With r²SCAN, we obtain for BaRhO₃ (R-3m, #166) an average Bader charge of Ba of 1.64 e, an average Bader charge of Rh of 1.54 e and an average Bader charge of O of -1.06 e. Calculations on La₂Fe₁₄B (P4₂/mnm, #136) with r²SCAN yield an average Bader charge of La of 1.31 e, an average Bader charge of Fe of -0.12 e and an average Bader charge of B of -0.92 e.